Computed values

According to r²SCAN on HSE06 geometries, Ca on Y's site in cubic Y2O3 (space group Ia-3) (charge 0, spin 1/2, on the Y site with 6 O at a mean 2.28 Å, about C1 symmetry, nucleus: O with 4 Y at 2.25 to 2.33 Å, 2.84 Å from the atom with the most spin) (remark: a lower, rearranged state exists) has a Voronoi spin population of the atom of 0.081 electrons.

At the DFT-PBEsol level, a single nickel adatom at a close-packed step of Ta(110) (remark: the same calculation in r2SCAN+rVV10 missed its lab check on barriers) shows a diffusion barrier for hops on the terrace above the step of 0.520 eV, a ledge diffusion barrier, hopping at the foot of the step of 0.512 eV, a downhill hopping barrier across the step, from the upper edge of 1.181 eV, an Ehrlich–Schwoebel barrier for hopping (step-descent saddle energy minus terrace saddle energy) of 0.763 eV, an activation energy for step descent via the exchange mechanism, starting at the upper edge of 0.801 eV and an additional step-edge barrier for exchange descent, taken as descent saddle energy minus terrace saddle energy of 0.383 eV.

According to DFT-r2SCAN, monoclinic HfO₂, space group P21/c, doped with yttrium (12.5% of cation sites) and containing 3.12% compensating oxygen vacancies (clamped to the polar phase's (001) plane at 0% biaxial strain, in its own lowest orientation, one quasi-random Hf28Y4O62 cell) (remark: not checked against measurements) has an energy relative to the polar orthorhombic Pca2_1 film of -25.5 meV per formula unit.

At the optB88-vdW//rev-vdW-DF2 level, Ru(C6H6) adsorbed on Ru/Si-terminated CsCl-type RuSi(110) precovered with 14.4 Si per nm² (0.97 nm² cell) (remark: the same calculation in rev-vdW-DF2 missed its lab check on clean surfaces; the surface itself rearranges) shows a formation energy (reference species: Ru(s), CH₄(g), H₂(g)) of 5.07 eV and a coverage-induced change in adsorption energy from the clean surface (positive if weaker) of -0.70 eV.